DFT results

When the (101̄1) surface plane of Sc₂O₃ (space group R3̄c, no. 167) (terminated by O over Sc) is calculated with r²SCAN, the specific surface energy is 1.9 J/m^2.